Calculated properties

MACE-MPA-0 (machine-learned potential) gives C3NiP4 in I-42m a shear modulus (Hill average) of 27.60 GPa, a Young's modulus (Hill average) of 76.91 GPa, an elastic constant C11 of 160.8 GPa, an elastic constant C12 of 103.2 GPa, an elastic constant C13 of 101.7 GPa and an elastic constant C33 of 148.8 GPa.